Relaxed structures from a DFT study of an ordered monolayer of the silanetriol C6H8O3Si (O-H* + R-Si(OH)3 → O-Si(OH)2R* + H2O, R = phenyl) on hydroxylated rutile SnO2(110), with 4.7 terminal OH and 4.7 bridging OH per nm²

They can include metastable forms, forms that only their symmetry keeps from distorting, and reference structures, such as a clean host or a free molecule. Many lattices were held, and may come from another functional. Learned potentials proposed many of the starting structures, and made any amorphous part.

A slab (12 C, 20 H, 40 O, 2 Si and 16 Sn atoms), relaxed in rev-vdW-DF2 with the first 30 atoms held:
90
Lattice="5.2423 3.6658 0 -3.8451 5.4987 0 0 0 42" pbc="T T F"
H -3.019 5.641 1
H -0.397 7.474 1
O -0.925 6.793 1.441
O 1.696 8.625 1.441
H 0.099 5.422 1.69
H 2.72 7.255 1.69
O 0.629 4.676 2.104
O 3.25 6.509 2.104
O 0.581 1.953 3.238
O 3.203 3.786 3.238
Sn -1.187 7.276 3.388
Sn 1.435 9.109 3.388
Sn -0.587 3.626 3.462
Sn 2.034 5.459 3.462
O -1.748 5.299 3.633
O 0.874 7.132 3.633
O 0.795 4.442 4.742
O 3.417 6.274 4.742
O -0.051 0.072 5.446
O 2.571 1.905 5.446
O -1.353 4.724 6.71
Sn -2.531 6.41 6.744
O 1.268 6.557 6.71
Sn 0.09 8.243 6.744
Sn -1.915 2.737 6.799
Sn 0.706 4.57 6.799
O 0.138 2.592 6.854
O 2.76 4.425 6.854
O -3.81 5.448 8.051
O -1.189 7.281 8.051
O -1.942 2.784 8.872
O 0.662 4.622 8.871
O 0.573 1.996 10.149
Sn 5.228 3.678 10.14
O 3.169 3.814 10.115
Sn -1.216 7.326 10.132
Sn -0.621 3.671 10.202
O -1.802 5.354 10.218
Sn 2.005 5.505 10.183
O 0.835 7.191 10.188
O 0.694 4.601 11.509
O 3.337 6.369 11.519
O 5.172 3.726 12.229
O -1.185 7.34 12.256
Sn 1.311 0.945 13.488
O 0.166 2.632 13.545
O -1.431 4.729 13.484
Sn 3.936 2.76 13.598
O 2.71 4.395 13.602
Sn 0.647 4.64 13.574
Sn 3.341 6.373 13.61
O 1.283 6.612 13.565
O -0.028 0.162 14.869
O -1.195 7.29 15.027
O 0.363 4.824 15.582
H -3.328 5.245 15.624
O 3.484 6.11 15.647
H 0.01 2.07 16.149
H 0.561 3.955 16.064
H 3.199 4.485 16.136
H -1.15 4.974 16.095
H 0.852 6.06 16.257
O -2.069 4.91 16.535
O 0.722 2.534 16.649
Si 2.371 2.319 16.666
O 1.168 6.933 16.689
O 3.097 3.762 16.806
Si 2.79 6.987 16.867
H 0.608 0.731 18.443
C -1.256 7.111 18.4
C -1.909 2.855 18.584
H -0.337 4.344 18.698
H 1.843 4.965 18.834
H 0.67 8.02 18.77
C -2.347 6.481 19.024
C -0.878 3.557 19.23
C -0.17 7.484 19.21
C 2.645 5.533 19.311
C -2.331 6.191 20.39
C -0.552 3.29 20.561
C 2.97 5.263 20.643
C -0.154 7.201 20.58
H -3.19 5.691 20.841
H 0.248 3.854 21.045
H 2.432 4.483 21.187
C -1.233 6.548 21.173
H 0.715 7.487 21.179
C -1.255 2.317 21.272
H -1.219 6.315 22.242
H -0.999 2.108 22.315

A slab (12 C, 20 H, 40 O, 2 Si and 16 Sn atoms), relaxed in rev-vdW-DF2 with the first 30 atoms held:
90
Lattice="-6.4663 3.6658 0 -5.2423 -3.6658 0 0 0 42" pbc="T T F"
H -10.882 0.142 1
H -8.261 1.975 1
O -8.788 1.294 1.441
O -6.167 3.127 1.441
H -7.765 -0.077 1.69
H -5.144 1.756 1.69
O -7.235 -0.822 2.104
O -4.614 1.011 2.104
O -4.661 -1.713 3.238
O -2.04 0.12 3.238
Sn -9.05 1.777 3.388
Sn -6.429 3.61 3.388
Sn -5.829 -0.04 3.462
Sn -3.208 1.793 3.462
O -9.611 -0.2 3.633
O -6.99 1.633 3.633
O -7.068 -1.057 4.742
O -4.447 0.776 4.742
O -5.293 -3.594 5.446
O -2.672 -1.761 5.446
O -9.216 -0.775 6.71
Sn -10.395 0.911 6.744
O -6.595 1.058 6.71
Sn -7.773 2.744 6.744
Sn -7.157 -0.928 6.799
Sn -4.536 0.904 6.799
O -5.104 -1.074 6.854
O -2.483 0.759 6.854
O -9.052 1.782 8.051
O -6.431 3.615 8.051
O -7.189 -0.886 8.863
O -4.567 0.951 8.863
Sn -2.625 -1.832 10.139
O -4.68 -1.679 10.129
O -2.062 0.152 10.138
Sn -8.479 -1.827 10.186
O -9.653 -0.143 10.18
Sn -5.859 0.005 10.178
O -7.041 1.686 10.186
Sn -6.466 3.665 10.153
O -7.155 -0.922 11.494
O -4.549 0.915 11.492
O -5.241 -3.661 12.244
O -2.644 -1.819 12.255
O -5.096 -1.062 13.537
Sn -1.338 -0.913 13.542
O -9.233 -0.732 13.5
O -2.495 0.764 13.504
O -6.628 1.082 13.547
Sn -3.928 -2.732 13.58
Sn -7.164 -0.916 13.571
Sn -4.558 0.944 13.567
O -0.047 0.022 14.834
O -9.038 1.812 15.034
O -7.232 -0.864 15.624
O -4.454 0.797 15.564
H -5.486 -3.363 15.758
H -7.199 -1.787 15.978
H -4.941 -0.811 16.055
H -8.762 -0.487 16.081
H -6.827 0.659 16.431
O -9.688 -0.403 16.481
O -4.606 -1.541 16.634
Si -2.949 -1.494 16.703
O -2.105 -0.028 16.758
Si -4.95 1.724 16.816
O -6.587 1.523 16.868
H -2.04 0.296 17.683
H -7.718 -1.098 18.258
H -4.696 -3.06 18.455
C -4.232 1.305 18.495
C -9.197 1.515 18.476
C -8.254 -1.79 18.917
H -7.257 2.369 18.91
H -5.869 0.036 19.102
C -10.291 0.848 19.068
C -8.123 1.846 19.316
C -4.918 0.485 19.402
C -7.731 -2.056 20.182
C -10.299 0.505 20.417
H -6.777 -1.617 20.482
C -4.419 0.248 20.685
C -8.119 1.493 20.67
H -11.163 -0.017 20.836
C -3.199 0.799 21.073
C -9.202 0.815 21.225
H -7.253 1.744 21.288
H -4.972 -0.389 21.379
H -2.797 0.596 22.069
H -9.195 0.529 22.28

A slab (12 C, 20 H, 40 O, 2 Si and 16 Sn atoms), relaxed in rev-vdW-DF2 with the first 30 atoms held:
90
Lattice="5.2423 3.6658 0 -3.8451 5.4987 0 0 0 42" pbc="T T F"
H -3.019 5.641 1
H -0.397 7.474 1
O -0.925 6.793 1.441
O 1.696 8.625 1.441
H 0.099 5.422 1.69
H 2.72 7.255 1.69
O 0.629 4.676 2.104
O 3.25 6.509 2.104
O 0.581 1.953 3.238
O 3.203 3.786 3.238
Sn -1.187 7.276 3.388
Sn 1.435 9.109 3.388
Sn -0.587 3.626 3.462
Sn 2.034 5.459 3.462
O -1.748 5.299 3.633
O 0.874 7.132 3.633
O 0.795 4.442 4.742
O 3.417 6.274 4.742
O -0.051 0.072 5.446
O 2.571 1.905 5.446
O -1.353 4.724 6.71
Sn -2.531 6.41 6.744
O 1.268 6.557 6.71
Sn 0.09 8.243 6.744
Sn -1.915 2.737 6.799
Sn 0.706 4.57 6.799
O 0.138 2.592 6.854
O 2.76 4.425 6.854
O -3.81 5.448 8.051
O -1.189 7.281 8.051
O 0.676 4.621 8.875
O 3.28 6.458 8.875
Sn 2.603 1.85 10.137
O 0.544 1.986 10.113
Sn -3.841 5.499 10.13
Sn -0.62 3.677 10.189
O 3.19 3.833 10.151
O -1.791 5.363 10.193
Sn 1.995 5.508 10.207
O 0.815 7.193 10.227
O -1.932 2.773 11.516
O 0.711 4.541 11.53
O 2.538 1.906 12.225
O 0.03 0.026 12.258
Sn 3.918 2.794 13.476
O 1.174 6.575 13.497
Sn 1.307 0.943 13.6
O 0.075 2.577 13.626
O 2.775 4.482 13.558
Sn 0.711 4.551 13.63
O -1.347 4.791 13.564
Sn 3.254 6.487 13.581
O 2.57 2.039 14.858
O 1.419 9.128 15.018
O 2.963 6.653 15.595
H -0.729 7.12 15.613
O 0.845 4.306 15.686
H 3.182 5.79 16.078
H 1.422 6.824 16.093
H 0.526 2.68 16.153
H 2.698 3.859 16.233
H -1.805 4.284 16.192
O 0.499 6.79 16.526
O -1.515 5.198 16.554
Si -0.196 0.47 16.66
O 3.388 4.373 16.709
O 0.46 1.946 16.815
Si 0.096 5.202 16.851
H 2.6 7.022 18.051
H 1.907 3.176 18.41
C 1.534 8.89 18.365
C 0.461 4.778 18.627
C 2.183 7.719 18.778
H -0.855 1.515 19.101
C 1.342 3.796 19.106
H -0.957 6.317 19.224
C -0.354 0.583 19.373
C -0.254 5.548 19.566
C 2.325 7.406 20.131
H 2.825 6.476 20.415
C 1.494 3.584 20.48
C 5.042 3.945 20.731
H 2.185 2.812 20.83
C -0.095 5.342 20.938
C 1.832 8.266 21.114
C 0.777 4.355 21.397
H -0.585 0.975 21.482
H -0.663 5.95 21.646
H 1.949 8.015 22.172
H 0.9 4.186 22.471

A slab (12 C, 24 H, 58 O, 2 Si and 24 Sn atoms), relaxed in rev-vdW-DF2 with the first 45 atoms held:
120
Lattice="7.8635 5.4987 0 -3.8451 5.4987 0 0 0 42" pbc="T T F"
H -3.019 5.641 1
H -0.397 7.474 1
H 2.224 9.307 1
O -0.925 6.793 1.441
O 1.696 8.625 1.441
O 4.318 10.458 1.441
H 0.099 5.422 1.69
H 2.72 7.255 1.69
H 5.341 9.088 1.69
O 0.629 4.676 2.104
O 3.25 6.509 2.104
O 5.871 8.342 2.104
O 0.581 1.953 3.238
O 3.203 3.786 3.238
O 5.824 5.619 3.238
Sn -1.187 7.276 3.388
Sn 1.434 9.109 3.388
Sn 4.056 10.941 3.388
Sn -0.587 3.626 3.462
Sn 2.034 5.459 3.462
Sn 4.655 7.292 3.462
O -1.748 5.299 3.633
O 0.873 7.132 3.633
O 3.495 8.965 3.633
O 0.795 4.442 4.742
O 3.417 6.274 4.742
O 6.038 8.107 4.742
O -0.051 0.072 5.446
O 2.571 1.905 5.446
O 5.192 3.737 5.446
O -1.353 4.724 6.71
Sn -2.531 6.41 6.744
O 1.268 6.557 6.71
Sn 0.09 8.243 6.744
O 3.89 8.39 6.71
Sn 2.711 10.076 6.744
Sn -1.915 2.737 6.799
Sn 0.706 4.57 6.799
Sn 3.328 6.403 6.799
O 0.138 2.592 6.854
O 2.76 4.425 6.854
O 5.381 6.258 6.854
O -3.81 5.448 8.051
O -1.189 7.281 8.051
O 1.433 9.114 8.051
O -1.952 2.804 8.874
O 0.661 4.639 8.88
O 3.273 6.46 8.874
Sn -0.005 0.018 10.12
Sn 2.612 1.843 10.137
O 0.56 2 10.084
Sn 5.228 3.678 10.124
O 3.173 3.822 10.091
O 5.798 5.663 10.116
Sn -0.608 3.685 10.213
O -1.795 5.364 10.215
Sn 1.989 5.498 10.22
O 0.821 7.193 10.232
Sn 4.615 7.347 10.186
O 3.44 9.033 10.204
O -1.899 2.732 11.506
O 3.341 6.366 11.507
O 0.716 4.547 11.574
O -0.025 0.109 12.201
O 2.549 1.923 12.235
O 5.162 3.743 12.214
O 3.803 8.444 13.281
Sn 3.914 2.771 13.525
Sn 6.534 4.641 13.46
Sn 1.286 0.958 13.555
O 2.768 4.461 13.647
O -1.351 4.793 13.589
O 5.369 6.305 13.616
Sn 3.285 6.471 13.583
O 1.216 6.59 13.56
Sn 5.878 8.311 13.573
O 0.068 2.595 13.706
Sn 0.701 4.575 13.741
O 2.587 1.883 14.903
O 5.285 3.74 14.885
O 4.044 10.909 14.893
H 4.528 10.124 15.323
O 5.328 8.596 15.521
O 3.308 6.796 15.613
H 4.632 7.898 15.715
O 0.927 4.518 15.769
H -1.03 6.841 15.759
H 3.435 5.923 16.087
H 2.621 4.115 16.289
H 2.061 7.293 16.45
Si 5.004 3.832 16.559
H -1.573 3.228 16.738
O 3.479 4.386 16.719
O 1.335 7.761 17.001
O -0.691 6.164 17.129
Si 0.099 4.675 17.202
H 0.009 6.873 17.275
O -0.962 3.49 17.491
C 6.06 4.894 17.634
H 3.916 9.034 17.576
H 4.525 6.379 18.035
C 3.485 9.929 18.033
C 5.525 6.018 18.288
H 1.409 2.432 18.399
C 1.287 4.587 18.64
C 1.763 3.3 18.963
C 4.204 10.576 19.036
H 1.414 6.689 19.176
H -2.666 4.711 19.305
C 6.233 6.653 19.307
C 1.754 5.674 19.397
C -0.372 0.684 19.684
H 5.802 7.525 19.803
C 2.694 3.111 19.984
H -0.786 7.602 20.208
C 2.681 5.485 20.425
H 0.18 1.188 20.48
C 3.161 4.207 20.714
H 3.039 6.346 20.997
H 3.9 4.065 21.506

A slab (12 C, 24 H, 58 O, 2 Si and 24 Sn atoms), relaxed in rev-vdW-DF2 with the first 45 atoms held:
120
Lattice="-9.0874 1.8329 0 1.2239 -7.3316 0 0 0 42" pbc="T T F"
H -7.037 -5.356 1
H -4.416 -3.524 1
H -1.795 -1.691 1
O -4.943 -4.205 1.441
O -2.322 -2.372 1.441
O -8.788 1.294 1.441
H -3.92 -5.576 1.69
H -1.299 -3.743 1.69
H -7.765 -0.077 1.69
O -3.39 -6.321 2.104
O -0.769 -4.488 2.104
O -7.235 -0.822 2.104
O -7.282 -3.546 3.238
O -4.661 -1.713 3.238
O -2.04 0.12 3.238
Sn -5.205 -3.722 3.388
Sn -2.584 -1.889 3.388
Sn -9.05 1.777 3.388
Sn -1.984 -5.538 3.462
Sn -8.45 -1.872 3.462
Sn -5.829 -0.04 3.462
O -5.766 -5.699 3.633
O -3.145 -3.866 3.633
O -0.524 -2.033 3.633
O -0.602 -4.723 4.742
O -7.068 -1.057 4.742
O -4.447 0.776 4.742
O 1.173 -7.26 5.446
O -5.293 -3.594 5.446
O -2.672 -1.761 5.446
Sn -6.549 -4.588 6.744
O -2.75 -4.44 6.71
Sn -3.928 -2.755 6.744
O -0.129 -2.607 6.71
Sn -1.307 -0.922 6.744
O -6.595 1.058 6.71
Sn -0.691 -4.594 6.799
Sn -7.157 -0.928 6.799
Sn -4.536 0.904 6.799
O -1.259 -6.572 6.854
O -7.725 -2.907 6.854
O -5.104 -1.074 6.854
O -5.207 -3.717 8.051
O -2.586 -1.884 8.051
O -9.052 1.782 8.051
O -3.355 -6.37 8.871
O -0.739 -4.525 8.869
O -7.201 -0.864 8.871
Sn 1.219 -7.316 10.14
Sn -5.259 -3.655 10.143
O -7.314 -3.502 10.095
Sn -2.631 -1.818 10.121
O -4.688 -1.674 10.103
O -2.061 0.169 10.113
O -5.817 -5.637 10.206
Sn -2.025 -5.485 10.191
O -3.202 -3.799 10.22
Sn 0.603 -3.646 10.199
O -0.575 -1.962 10.206
Sn -5.864 0.009 10.201
O -0.698 -4.593 11.5
O -7.133 -0.953 11.521
O -4.533 0.894 11.519
O 1.209 -7.251 12.247
O -5.32 -3.611 12.24
O -2.683 -1.726 12.205
O -0.149 -2.512 13.345
O -2.825 -4.4 13.466
Sn -3.955 -2.703 13.487
Sn -1.327 -0.859 13.507
O -1.259 -6.512 13.594
Sn -3.336 -6.396 13.613
Sn -6.575 -4.564 13.602
Sn -0.751 -4.497 13.573
O -7.785 -2.912 13.608
O -5.13 -1.045 13.599
Sn -7.191 -0.914 13.623
O -6.63 1.095 13.569
O -5.274 -3.528 14.876
O -2.565 -1.883 14.889
O 1.156 -7.302 15
H -2.006 -2.636 15.301
O -0.928 -3.864 15.534
O -4.316 0.809 15.63
O -7.442 -1.027 15.658
H -4.957 -3.85 15.766
H -8.415 -1.232 15.775
H -0.892 -4.675 16.127
H -1.514 -6.616 16.183
H -7.139 0.398 16.23
H -7.301 -2.807 16.502
O -6.805 1.327 16.483
Si 0.856 -6.776 16.62
O -0.701 -6.221 16.616
Si -4.001 -5.984 16.884
H -2.863 -4.004 17.028
O -7.264 -3.678 16.967
O -3.778 -4.338 17.109
H -5.382 -1.509 17.333
H -2.244 -1.564 17.394
C -0.296 -0.764 17.929
C -1.373 -1.661 18.051
C -5.061 -1.071 18.284
C -4.838 0.317 18.379
H -6.304 -5.626 18.839
C -8.347 0.987 18.876
C -1.372 -2.654 19.033
H -2.226 -3.33 19.12
H -5.095 -2.973 19.291
C -4.901 -1.902 19.392
C -4.43 0.844 19.614
H -3.026 -5.413 19.717
C -0.303 -2.758 19.924
C -8.344 -0.003 19.858
C -4.494 -1.359 20.613
H -7.513 -0.059 20.566
H -0.294 -3.547 20.68
C -4.251 0.012 20.722
H -4.36 -2.007 21.483
H -3.924 0.435 21.675

A slab (12 C, 24 H, 58 O, 2 Si and 24 Sn atoms), relaxed in rev-vdW-DF2 with the first 45 atoms held:
120
Lattice="7.8635 5.4987 0 -3.8451 5.4987 0 0 0 42" pbc="T T F"
H -3.019 5.641 1
H -0.397 7.474 1
H 2.224 9.307 1
O -0.925 6.793 1.441
O 1.696 8.625 1.441
O 4.318 10.458 1.441
H 0.099 5.422 1.69
H 2.72 7.255 1.69
H 5.341 9.088 1.69
O 0.629 4.676 2.104
O 3.25 6.509 2.104
O 5.871 8.342 2.104
O 0.581 1.953 3.238
O 3.203 3.786 3.238
O 5.824 5.619 3.238
Sn -1.187 7.276 3.388
Sn 1.434 9.109 3.388
Sn 4.056 10.941 3.388
Sn -0.587 3.626 3.462
Sn 2.034 5.459 3.462
Sn 4.655 7.292 3.462
O -1.748 5.299 3.633
O 0.873 7.132 3.633
O 3.495 8.965 3.633
O 0.795 4.442 4.742
O 3.417 6.274 4.742
O 6.038 8.107 4.742
O -0.051 0.072 5.446
O 2.571 1.905 5.446
O 5.192 3.737 5.446
O -1.353 4.724 6.71
Sn -2.531 6.41 6.744
O 1.268 6.557 6.71
Sn 0.09 8.243 6.744
O 3.89 8.39 6.71
Sn 2.711 10.076 6.744
Sn -1.915 2.737 6.799
Sn 0.706 4.57 6.799
Sn 3.328 6.403 6.799
O 0.138 2.592 6.854
O 2.76 4.425 6.854
O 5.381 6.258 6.854
O -3.81 5.448 8.051
O -1.189 7.281 8.051
O 1.433 9.114 8.051
O -1.945 2.792 8.874
O 0.666 4.628 8.878
O 3.283 6.451 8.873
Sn -0.003 0.012 10.125
Sn 2.618 1.832 10.133
O 0.564 1.994 10.1
Sn 5.233 3.675 10.124
O 3.176 3.815 10.107
O 5.8 5.662 10.128
Sn -0.607 3.677 10.214
O -1.793 5.354 10.194
Sn 1.994 5.494 10.214
O 0.827 7.189 10.218
Sn 4.619 7.348 10.192
O 3.443 9.03 10.187
O -1.906 2.744 11.516
O 3.331 6.381 11.505
O 0.71 4.555 11.567
O -0.009 0.075 12.21
O 2.572 1.871 12.227
O 5.188 3.725 12.211
O 3.809 8.435 13.281
Sn 3.917 2.77 13.502
Sn 6.54 4.627 13.485
Sn 1.288 0.943 13.56
O 2.783 4.467 13.561
O -1.33 4.801 13.637
O 5.376 6.292 13.624
Sn 3.288 6.465 13.581
O 1.196 6.573 13.614
Sn 5.872 8.31 13.595
O 0.058 2.584 13.659
Sn 0.715 4.561 13.72
O 2.528 1.984 14.91
O 1.463 9.159 14.88
O 4.044 10.92 14.907
H 1.989 2.711 15.364
H 4.543 10.168 15.38
O 5.321 8.603 15.544
O 3.294 6.756 15.601
O 1.135 4.237 15.739
H 4.571 7.96 15.719
H 3.637 5.95 16.08
H 1.748 6.928 16.333
H -1.42 2.788 16.636
H 2.877 4.233 16.579
Si 1.262 9.024 16.569
O 0.978 7.418 16.762
O 3.794 4.462 16.872
H -0.413 6.309 16.962
O -0.85 5.443 17.147
O -0.618 2.775 17.239
Si 0.198 4.178 17.155
H 5.887 6.179 17.699
C 2.627 9.585 17.671
H 3.437 7.583 17.95
C 6.554 5.417 18.109
C 3.501 8.634 18.24
H 1.725 2.002 18.405
C 1.418 4.149 18.565
C 2.02 2.924 18.916
H 1.381 6.275 18.981
C 7.486 5.793 19.076
C 1.827 5.311 19.241
C 4.444 9.013 19.194
H -0.326 1.337 19.388
C -3.351 4.845 19.613
H 5.128 8.268 19.607
C 3.006 2.869 19.902
C 2.819 5.258 20.223
H -0.382 7.408 20.159
H -2.609 5.146 20.358
C 3.415 4.038 20.549
H 3.134 6.176 20.728
H 4.2 3.997 21.308
